Calculated properties

F-43m CuBr(100) on P-4m2 Ga2AsP(001) [zincblende (100)], fit 4 / r2SCAN+rVV10 (remark: not checked against measurements) / valence offset (film less substrate): 0.79 eV / conduction offset (film less substrate): 0.27 eV
trigonal SnS2(0001)/ε-GaSe(0001) heterojunction / r2SCAN+rVV10 with HSE06 band edges / valence offset (film less substrate): -1.71 eV / conduction offset (film less substrate): -1.21 eV
Pca21 HfO2(100) on P42/nmc ZrO2(001) / r2SCAN+rVV10 with HSE06 band edges / valence offset (film less substrate): 0.25 eV / conduction offset (film less substrate): 0.59 eV
F-43m GaAs(110) on P-4m2 InGaAs2(100) [zincblende (110)], fit 3 / r2SCAN+rVV10 with dielectric-dependent hybrid r2SCAN band edges (remark: this method missed its lab check) / valence offset (film less substrate): -0.12 eV / conduction offset (film less substrate): 0.64 eV
cubic CdS(110)/tetragonal InGaAs2(112) [zincblende (110)] heterojunction, coincidence cell 2 / r2SCAN+rVV10 with HSE06 band edges (remark: not checked against measurements) / valence offset (film less substrate): -1.45 eV / conduction offset (film less substrate): 0.10 eV
R-3m KLaO2(10-14) on F-43m TaRuSb(110) / r2SCAN+rVV10 with HSE06 band edges / valence offset (film less substrate): -2.22 eV / conduction offset (film less substrate): 1.66 eV
β-TeO3(10-11)/cubic RuSi(100) heterojunction / r2SCAN+rVV10 with HSE06 band edges / valence offset (film less substrate): -3.01 eV / conduction offset (film less substrate): -0.56 eV
P4/nmm LiOH(001) on Cmcm MgTi2O5(110) / r2SCAN+rVV10 with HSE06 band edges / valence offset (film less substrate): -0.23 eV / conduction offset (film less substrate): 1.50 eV
Ruddlesden-Popper Ba2ZrS4(001)/monoclinic InGa3N4(010) [wurtzite (11-20)] heterojunction / r2SCAN+rVV10 with HSE06 band edges / valence offset (film less substrate): 0.09 eV / conduction offset (film less substrate): -0.74 eV
hexagonal BeO(11-20)/cubic RbCl(110) heterojunction / r2SCAN+rVV10 with HSE06 band edges / valence offset (film less substrate): -0.36 eV / conduction offset (film less substrate): 2.94 eV
tetragonal ZnSnP2(110)/cubic CuBr(110) heterojunction / HSE06 (remark: not checked against measurements) / valence offset (film less substrate): 0.07 eV / conduction offset (film less substrate): -0.38 eV
cubic SiGe(110)/tetragonal AgGaS2(101) heterojunction / r2SCAN+rVV10 with HSE06 band edges / valence offset (film less substrate): 1.08 eV / conduction offset (film less substrate): -0.18 eV